First-principles data

Q: What does r2SCAN give for EuFe4P12 in Im-3?
A: The one-dimensional r.m.s. amplitude of vibration of europium atoms at 298 K is 0.071 angstrom, the one-dimensional r.m.s. amplitude of vibration of iron atoms at 298 K is 0.050 angstrom and the one-dimensional r.m.s. amplitude of vibration of phosphorus atoms at 298 K is 0.060 angstrom.

Q: What does r2SCAN give for Ba2 F2 Fe2 O1 S2 in I4/mmm?
A: The one-dimensional r.m.s. amplitude of vibration of barium atoms at 298 K is 0.088 angstrom, the one-dimensional r.m.s. amplitude of vibration of iron atoms at 298 K is 0.099 angstrom, the one-dimensional r.m.s. amplitude of vibration of oxygen atoms at 298 K is 0.097 angstrom, the one-dimensional r.m.s. amplitude of vibration of sulfur atoms at 298 K is 0.091 angstrom and the one-dimensional r.m.s. amplitude of vibration of fluorine atoms at 298 K is 0.104 angstrom.

Task: estimate the r2SCAN result for YO(OH) in P21/m.
Answer: one-dimensional r.m.s. amplitude of vibration of yttrium atoms at 298 K 0.066 angstrom, one-dimensional r.m.s. amplitude of vibration of oxygen atoms at 298 K 0.085 angstrom and one-dimensional r.m.s. amplitude of vibration of hydrogen atoms at 298 K 0.227 angstrom

Task: estimate the r2SCAN+U result for Suzuki-type Li6CoCl8.
Answer: one-dimensional r.m.s. amplitude of vibration of lithium atoms at 298 K 0.165 angstrom, one-dimensional r.m.s. amplitude of vibration of cobalt atoms at 298 K 0.110 angstrom and one-dimensional r.m.s. amplitude of vibration of chlorine atoms at 298 K 0.117 angstrom

Task: estimate the r2SCAN+U result for hexagonal lithium manganese borate.
Answer: one-dimensional r.m.s. amplitude of vibration of lithium atoms at 298 K 0.106 angstrom, one-dimensional r.m.s. amplitude of vibration of manganese atoms at 298 K 0.090 angstrom, one-dimensional r.m.s. amplitude of vibration of boron atoms at 298 K 0.079 angstrom and one-dimensional r.m.s. amplitude of vibration of oxygen atoms at 298 K 0.094 angstrom

Task: estimate the r2SCAN+rVV10 result for Ag1 Cd1 Cu1 Si1 Te4 in I-4.
Answer: one-dimensional r.m.s. amplitude of vibration of silver atoms at 298 K 0.167 angstrom, one-dimensional r.m.s. amplitude of vibration of copper atoms at 298 K 0.145 angstrom, one-dimensional r.m.s. amplitude of vibration of cadmium atoms at 298 K 0.148 angstrom, one-dimensional r.m.s. amplitude of vibration of silicon atoms at 298 K 0.108 angstrom and one-dimensional r.m.s. amplitude of vibration of tellurium atoms at 298 K 0.121 angstrom

Q: What does r2SCAN give for AgMgGaF6 in P-31c?
A: The one-dimensional r.m.s. amplitude of vibration of silver atoms at 298 K is 0.127 angstrom, the one-dimensional r.m.s. amplitude of vibration of magnesium atoms at 298 K is 0.112 angstrom, the one-dimensional r.m.s. amplitude of vibration of gallium atoms at 298 K is 0.104 angstrom and the one-dimensional r.m.s. amplitude of vibration of fluorine atoms at 298 K is 0.131 angstrom.

Q: What does r2SCAN give for wurtzite-stannite copper zinc germanium sulfide in Pmn21?
A: The one-dimensional r.m.s. amplitude of vibration of copper atoms at 298 K is 0.116 angstrom, the one-dimensional r.m.s. amplitude of vibration of zinc atoms at 298 K is 0.104 angstrom, the one-dimensional r.m.s. amplitude of vibration of germanium atoms at 298 K is 0.083 angstrom and the one-dimensional r.m.s. amplitude of vibration of sulfur atoms at 298 K is 0.089 angstrom.

Q: What does r2SCAN+rVV10 give for C2H10N2O12S4Zn3 in C2/c?
A: The one-dimensional r.m.s. amplitude of vibration of nitrogen atoms at 298 K is 0.136 angstrom, the one-dimensional r.m.s. amplitude of vibration of hydrogen atoms at 298 K is 0.195 angstrom, the one-dimensional r.m.s. amplitude of vibration of zinc atoms at 298 K is 0.129 angstrom, the one-dimensional r.m.s. amplitude of vibration of carbon atoms at 298 K is 0.128 angstrom, the one-dimensional r.m.s. amplitude of vibration of sulfur atoms at 298 K is 0.121 angstrom and the one-dimensional r.m.s. amplitude of vibration of oxygen atoms at 298 K is 0.146 angstrom.

Task: estimate the r2SCAN+U result for orthorhombic perovskite CaVO3.
Answer: one-dimensional r.m.s. amplitude of vibration of calcium atoms at 298 K 0.085 angstrom, one-dimensional r.m.s. amplitude of vibration of vanadium atoms at 298 K 0.060 angstrom and one-dimensional r.m.s. amplitude of vibration of oxygen atoms at 298 K 0.079 angstrom

Task: estimate the r2SCAN result for Ag1 Cu1 In2 S8 Sn2 in Imm2.
Answer: one-dimensional r.m.s. amplitude of vibration of silver atoms at 298 K 0.128 angstrom, one-dimensional r.m.s. amplitude of vibration of copper atoms at 298 K 0.145 angstrom, one-dimensional r.m.s. amplitude of vibration of indium atoms at 298 K 0.104 angstrom, one-dimensional r.m.s. amplitude of vibration of tin atoms at 298 K 0.095 angstrom and one-dimensional r.m.s. amplitude of vibration of sulfur atoms at 298 K 0.093 angstrom

Q: What does r2SCAN give for LaNi4B in P6/mmm?
A: The one-dimensional r.m.s. amplitude of vibration of lanthanum atoms at 298 K is 0.081 angstrom, the one-dimensional r.m.s. amplitude of vibration of nickel atoms at 298 K is 0.079 angstrom and the one-dimensional r.m.s. amplitude of vibration of boron atoms at 298 K is 0.076 angstrom.

Q: What does r2SCAN+rVV10 give for Bi1 Ga2 Se4 in P4/nnc?
A: The one-dimensional r.m.s. amplitude of vibration of bismuth atoms at 298 K is 0.115 angstrom, the one-dimensional r.m.s. amplitude of vibration of gallium atoms at 298 K is 0.111 angstrom and the one-dimensional r.m.s. amplitude of vibration of selenium atoms at 298 K is 0.111 angstrom.

Task: estimate the r2SCAN result for DySCl in P21/c.
Answer: one-dimensional r.m.s. amplitude of vibration of dysprosium atoms at 298 K 0.085 angstrom, one-dimensional r.m.s. amplitude of vibration of sulfur atoms at 298 K 0.091 angstrom and one-dimensional r.m.s. amplitude of vibration of chlorine atoms at 298 K 0.128 angstrom

Q: What does r2SCAN+U give for iron metagermanate clinopyroxene?
A: The one-dimensional r.m.s. amplitude of vibration of iron atoms at 298 K is 0.078 angstrom, the one-dimensional r.m.s. amplitude of vibration of germanium atoms at 298 K is 0.067 angstrom and the one-dimensional r.m.s. amplitude of vibration of oxygen atoms at 298 K is 0.083 angstrom.

Task: estimate the r2SCAN result for H2 Hf1 Te1 in R3m.
Answer: one-dimensional r.m.s. amplitude of vibration of hafnium atoms at 298 K 0.068 angstrom, one-dimensional r.m.s. amplitude of vibration of hydrogen atoms at 298 K 0.150 angstrom and one-dimensional r.m.s. amplitude of vibration of tellurium atoms at 298 K 0.068 angstrom

Q: What does r2SCAN give for body-centered tetragonal niobium dioxide in I41/a?
A: The one-dimensional r.m.s. amplitude of vibration of niobium atoms at 298 K is 0.059 angstrom and the one-dimensional r.m.s. amplitude of vibration of oxygen atoms at 298 K is 0.081 angstrom.

Task: estimate the r2SCAN result for Ga2 Mn3 Si1 Tb3 in P-62m.
Answer: one-dimensional r.m.s. amplitude of vibration of terbium atoms at 298 K 0.083 angstrom, one-dimensional r.m.s. amplitude of vibration of manganese atoms at 298 K 0.088 angstrom, one-dimensional r.m.s. amplitude of vibration of gallium atoms at 298 K 0.084 angstrom and one-dimensional r.m.s. amplitude of vibration of silicon atoms at 298 K 0.094 angstrom

Task: estimate the r2SCAN result for La3 O7 Pt1 in Cmcm.
Answer: one-dimensional r.m.s. amplitude of vibration of lanthanum atoms at 298 K 0.088 angstrom, one-dimensional r.m.s. amplitude of vibration of platinum atoms at 298 K 0.058 angstrom and one-dimensional r.m.s. amplitude of vibration of oxygen atoms at 298 K 0.100 angstrom

Q: What does r2SCAN give for Pd1 S1 Sn1 in Pca21?
A: The one-dimensional r.m.s. amplitude of vibration of palladium atoms at 298 K is 0.071 angstrom, the one-dimensional r.m.s. amplitude of vibration of tin atoms at 298 K is 0.078 angstrom and the one-dimensional r.m.s. amplitude of vibration of sulfur atoms at 298 K is 0.078 angstrom.

Task: estimate the r2SCAN result for Cu2HgSnSe3S in Cm.
Answer: one-dimensional r.m.s. amplitude of vibration of copper atoms at 298 K 0.143 angstrom, one-dimensional r.m.s. amplitude of vibration of mercury atoms at 298 K 0.156 angstrom, one-dimensional r.m.s. amplitude of vibration of tin atoms at 298 K 0.106 angstrom, one-dimensional r.m.s. amplitude of vibration of selenium atoms at 298 K 0.112 angstrom and one-dimensional r.m.s. amplitude of vibration of sulfur atoms at 298 K 0.112 angstrom

Task: estimate the r2SCAN result for yttrium oxyfluoride (YOF) in Pnma.
Answer: one-dimensional r.m.s. amplitude of vibration of yttrium atoms at 298 K 0.064 angstrom, one-dimensional r.m.s. amplitude of vibration of oxygen atoms at 298 K 0.074 angstrom and one-dimensional r.m.s. amplitude of vibration of fluorine atoms at 298 K 0.108 angstrom

Task: estimate the r2SCAN result for CdIn2S4 in Fd-3m.
Answer: one-dimensional r.m.s. amplitude of vibration of cadmium atoms at 298 K 0.112 angstrom, one-dimensional r.m.s. amplitude of vibration of indium atoms at 298 K 0.107 angstrom and one-dimensional r.m.s. amplitude of vibration of sulfur atoms at 298 K 0.098 angstrom

Q: What does r2SCAN+U give for Cr1 Cu2 O4 Sc1 in P-3m1?
A: The one-dimensional r.m.s. amplitude of vibration of copper atoms at 298 K is 0.111 angstrom, the one-dimensional r.m.s. amplitude of vibration of scandium atoms at 298 K is 0.075 angstrom, the one-dimensional r.m.s. amplitude of vibration of chromium atoms at 298 K is 0.061 angstrom and the one-dimensional r.m.s. amplitude of vibration of oxygen atoms at 298 K is 0.073 angstrom.